Simulation summary

[r²SCAN] Ag2CaSrAs2 (P-3m1, trigonal), (11-20) facet, 6.7 Å thin film: VBM depth below vacuum = 4.08 eV
[PBEsol] Al2CuPt2 (P4/mbm, tetragonal), Fe(Pt), 1 out of 12: substitution energy = 1.75 eV
[HSE06] CdSn2S3 (Imm2) (remark: doubtful: it includes the strain energy of another functional's geometry): E_f = -0.45 eV atom⁻¹
[HSE06] B2 CuPd, As(Pd), 1 out of 16 (remark: doubtful): DOS within ~0.4 eV of EF = 0.223 states/eV per atom
[PBEsol] Ni6PdW (P4/mmm, tetragonal), In(Pd), 1 out of 4: DOS within ~0.4 eV of EF = 0.918 states/eV per atom
[HISS] LuRbFr2F6 (Fm-3m, cubic), Cl(F), 1 out of 18: calculated maximum gap around the Fermi energy = 7.475 eV, calculated HOMO-LUMO gap = 7.475 eV
[HISS+SOC] Pb3Mg2S3Se2 (R3m, rhombohedral): calculated band gap Eg = 0.86 eV
[r2SCAN+D3(BJ)-ATM] VZnLa2O6 (R-3, rhombohedral): max. atomic spin moment ms = 0.834 Bohr magnetons
[HSE06] Zr5N5O2 (C2/m, monoclinic), neutral V(Zr) (next to 5 N and 1 O), simulation box of 36 atoms (remark: doubtful: the average over energy may be far from the value at the Fermi level itself, and can even change the other way): DOS within ~0.4 eV of EF = 0.080 states/eV per atom
[rev-vdW-DF2] Sr5Al5Sn (P-6m2), Pb substituting for Al (3-fold site), 1 in 20 (remark: doubtful: it includes the strain energy of another functional's geometry): substitution energy = -0.23 eV
[r²SCAN] AlGaIrCa (R3m, rhombohedral), (11-20) facet, 4.3 Å thin film: calculated band gap Eg = 0.00 eV
[WC] Mg2Cd5ZnS8 (Cm), neutral H interstitial, 32-atom cell, from the pure elements (remark: doubtful: it includes the strain energy of another functional's geometry): formation enthalpy = 1.92 eV